Computed values

InGa5AsSb5 (P2), As(Sb)^{0} (site 2 of 3), supercell of 24 atoms / DFT (PBEsol) / calculated electronic gap between occupied and empty levels: 0.021 eV
CaZnSb2 (C2/m), Ga substituting for Zn, 1 in 8 / vdW-DF2 / calculated electronic gap between occupied and empty levels: 0.000 eV